Simulation summary

[DFT (r2SCAN)] Zr3NiGe2 (Pnma): partial DOS of Zr 4d states at E_F per eV and Zr atom = 0.77, partial DOS of Ni 3d states at E_F per eV and Ni atom = 0.60, partial DOS of Ge 4s states at E_F per eV and Ge atom = 0.007, partial DOS of Ge 4p states at E_F per eV and Ge atom = 0.12
[r2SCAN+rVV10] NaTeBr4 (Cccm, no. 66): partial DOS of Te 5s states at E_F per eV and Te atom = 0.018, partial DOS of Te 5p states at E_F per eV and Te atom = 0.40, partial DOS of Br 4p states at E_F per eV and Br atom = 0.069
[DFT (r2SCAN)] Pt2Y3La (Pmc21, no. 26): partial DOS of La 5d states at E_F per eV and La atom = 1.12, partial DOS of La 4f states at E_F per eV and La atom = 0.092, partial DOS of Y 4d states at E_F per eV and Y atom = 0.87, partial DOS of Pt 5d states at E_F per eV and Pt atom = 0.13
[DFT (r2SCAN)] Ti10Sn3Bi3 (P-62m): partial DOS of Ti 3d states at E_F per eV and Ti atom = 0.86, partial DOS of Sn 5s states at E_F per eV and Sn atom = 0.004, partial DOS of Sn 5p states at E_F per eV and Sn atom = 0.058, partial DOS of Bi 6s states at E_F per eV and Bi atom = 0.004, partial DOS of Bi 6p states at E_F per eV and Bi atom = 0.046